DFT results

Compound; Space group; Case; experiment; Functional; Remark; Result
β-manganese monoboride; -; (001) slab, terminated by MnB over MnB; -; DFT-r2SCAN; -; work function 4.65 eV
BaNb2O6 (barium metaniobate); Pbam, #55; Ti_{Nb}; -; r²SCAN with HSE06 band edges; -; "unpaired electrons (charge +2) 1; unpaired electrons (charge +1) 0.00; unpaired electrons (charge -1) 0.00"
C14H16Ag2F6N6O8S2; C2/m; (100) surface, ending in 2 H over 2 C and ON2; -; r²SCAN+rVV10; -; "empty surface states below conduction bottom 0.40 eV; tensile surface stress averaged over directions 0.1 N/m"
1T-stannic selenide; -; Sn_{Se}, in the growth limit that most favours this defect; -; r²SCAN+rVV10 with HSE06 band edges; further charges may be stable; "formation energy with Fermi level at valence band top (charge +4) -2.18 eV; formation energy with Fermi level at valence band top (charge +2) -0.30 eV"
NiPdTi4; P4/mmm, #123; (001) slab, terminated by Ti over Ti and Ni; -; DFT-r2SCAN; -; work function 3.58 eV
CuMo3S4; P-1; (100) surface, ending in S over Cu; -; DFT-r2SCAN; -; work function 5.17 eV
Ca2O3Sr; P-3m1, #164; Li_{Sr}; -; r²SCAN with HSE06 band edges; further charges may be stable; "zero phonon line (electron capture at charge 0) 4.07 eV; relaxation energy (electron capture at charge 0) 0.95 eV; mean phonon energy (electron capture at charge 0) 47 meV; lower bound on the Huang Rhys factor (electron capture at charge 0) 20.2; classical barrier to nonradiative capture (electron capture at charge 0) 2.57 eV; emission peak if radiative (electron capture at charge 0) 3.12 eV"
Na2Cu4S3; C2/m; interstitial H, in the growth that favours it most; -; r²SCAN with HSE06 band edges; -; formation energy with Fermi level in mid gap 1.42 eV
CaHfPt2; P4/mmm, #123; (102) slab, terminated by Pt over CaHf; -; DFT-r2SCAN; -; work function 3.56 eV
kesterite Cu2GeTe4Zn; -; Cu_{Zn}; -; r²SCAN+rVV10 with HSE06 band edges; -; "transition level above valence band (0/-1) 0.02 eV; transition level below conduction band (0/-1) 0.53 eV"
NZr3; Cmme, #67; (010) slab, terminated by 2 Zr over Zr2N; -; DFT-r2SCAN; -; work function 3.63 eV
zinc-blende indium monoarsenide; -; (100) slab, terminated by a half layer of In over As; InAs (F-43m): surface energy 0.43 J/m² (single crystal, (110) face, indentation); r²SCAN+rVV10; -; surface energy 0.86 J/m2
AgCoO2 (silver cobaltite); P63/mmc, #194; -; -; DFT-r2SCAN; -; "nearest neighbours (Co–O) 1.91 Å; nearest neighbours (Ag–O) 2.12 Å"
rock-salt magnesium monoxide; -; (Na_{Mg} + V_{O}) complex; -; DFT-HSE06; -; "transition level above valence band (+1/0) 3.14 eV; transition level below conduction band (+1/0) 3.40 eV; transition level above valence band (0/-1) 4.44 eV; transition level below conduction band (0/-1) 2.10 eV"
hexagonal lanthanum sesquioxide; -; Ti_{La}; -; r²SCAN with HSE06 band edges; -; "unpaired electrons (charge +1) 0.00; unpaired electrons (charge 0) 1; unpaired electrons (charge -2) 1"
Sb0.5Bi0.5Te; P-3m1; random alloy; -; r²SCAN+rVV10; -; energy of formation -0.17 eV/atom